Simulation summary

Within r2SCAN meta-GGA, the (101) surface of Zr4AuGe in P4/mcc (6.3 Å film) is found to have a density of electronic states g(E) within roughly 0.2 eV on either side of the Fermi level of 1.180 states/eV per atom.

the V-Co-Ga compound VCo2Ga3 in P4/mmm, No. 123 was studied in r2SCAN meta-GGA, where its density of electronic states g(E) within roughly 0.2 eV on either side of the Fermi level equals 0.552 states/eV per atom, its Hill-averaged shear modulus GH equals 87.28 GPa, its aggregate Young's modulus Y (VRH) equals 226.3 GPa, its elastic stiffness constant C11 equals 288.0 GPa, its elastic stiffness constant C12 equals 121.3 GPa and its elastic stiffness constant C13 equals 155.4 GPa.

Within DFT-LDA, a thin (100)-oriented layer of Hf-Co-In compound Hf2Co2In (roughly 7 angstroms thick, using the ordered phase's crystallographic axes) is found to have a density of electronic states g(E) within roughly 0.2 eV on either side of the Fermi level of 0.802 states/eV per atom.

The (100) surface of Ag-Ga-Al compound Ag2GaAl6 in C2/m, No. 12 (16.9 Å slab) was studied in r2SCAN meta-GGA, where its density of electronic states g(E) within roughly 0.2 eV on either side of the Fermi level equals 0.419 states/eV per atom.

The (010) surface of Ta3WMo in C2/m (4.5 Å film) was studied in r2SCAN meta-GGA, where its density of electronic states g(E) within roughly 0.2 eV on either side of the Fermi level equals 1.169 states/eV per atom.

Within r²SCAN+rVV10, the (110) surface of ruthenium tungsten oxide (RuWO5) in Pmma, No. 51 (6.7 Å slab) is found to have a density of electronic states g(E) within roughly 0.2 eV on either side of the Fermi level of 0.279 states/eV per atom.

The (110) surface of Zr-Au-Al compound ZrAu2Al in Fm-3m, No. 225 (9.3 Å slab) was studied in r2SCAN meta-GGA, where its density of electronic states g(E) within roughly 0.2 eV on either side of the Fermi level equals 0.611 states/eV per atom.

zirconium iridium phosphide (Zr2IrP) in P2_1/m, No. 11 was studied in SG4, where its density of electronic states g(E) within roughly 0.2 eV on either side of the Fermi level equals 0.714 states/eV per atom.